| Crystal | Space group | Case | Functional | Remark | Result |
|---|---|---|---|---|---|
| orthorhombic CuGa2AsSe2(010) | Cmc21 | 6.8 Å film | vdW-DF | doubtful: it includes the strain energy of another functional's geometry | surface energy 0.3 J m-2 |
| cubic BaSrPdAg | F-43m | - | SOGGA | - | density of states within about 0.4 eV of the Fermi energy 0.513 states/eV per atom |